DFT results

compound	space group	case	functional	remark	C_Q(¹¹B) [MHz]	local spin population from Voronoi analysis [electrons]
BN	F-43m	S atom occupying a N lattice site complexed with a N vacancy (SN–VN), charge +1, spin 1/2, about Cs symmetry, nucleus: B with 4 N at 1.55 to 1.56 Å, 2.48 Å from the atom with the most spin, mean of 3 alike	r²SCAN on HSE06 geometries	a lower, rearranged state exists	0.27	0.008
sinoite (Si2N2O)	-	B atom occupying a Si lattice site complexed with an O-on-N antisite defect (BSi–ON), charge +1, spin 1/2, about C1 symmetry, nucleus: B with 1 O at 1.35 Å and 2 N at 1.44 to 1.55 Å, part of the defect, 1.55 Å from the atom with the most spin	r²SCAN on HSE06 geometries	-	3.53	-0.012